When a Ga atom (bonded to 4 O at 1.80 to 1.95 Å) in melt-quenched amorphous InGaZnO4 (quench rate 270 K/ps) (sample 4, generated by quenching, no defect introduced) is calculated with HSE06 on r2SCAN geometries (remark: such values missed their lab check; a learned potential made the glass), the gallium-71 quadrupolar coupling C_Q is 27.4 MHz.